Calculated properties

CaNiO2 (R-3m)
functional: r2SCAN
K$_0$: 157 GPa

Ga$_2$AuIr$_8$Ta$_9$Si$_7$ (No. 119)
functional: r2SCAN
ΔH$_f$: -0.7 eV/atom

MgAs2Te2Se2 (Pnma)
functional: Boltzmann equation in r2SCAN+rVV10
relative coherence contribution to the lattice thermal conductivity at 300 K (BTE, r2SCAN): 7.43 %
max/min LTC anisotropy at 300 K (DFT-r2SCAN + BTE): 6.10
lattice thermal conductivity along the least conductive direction at 300 K (BTE, r2SCAN): 0.56 W/m-K
⟨Γ/ω⟩ (phonon BTE, r2SCAN, 300 K): 2.50 %
isotropic average of the lattice thermal conductivity tensor at 300 K (Boltzmann transport, r2SCAN meta-GGA): 1.57 W/m-K

K$_6$NaCaScC$_6$N$_{12}$ (No. 160)
functional: r2SCAN
net magnetic moment μ: 0.0 Bohr magnetons per atom